First-principles data

According to PET-OMAD-S (machine-learned potential), B1 ScS has a longitudinal speed of sound in a polycrystal of 6.976 km/s, a transverse speed of sound in a polycrystal of 3.941 km/s and an elastic Debye temperature of 507.3 K. At the GFN1-xTB (tight binding) level, ordered In0.25Ga0.75P (P-4m2, tetragonal) shows a volume of 23 Å³/atom.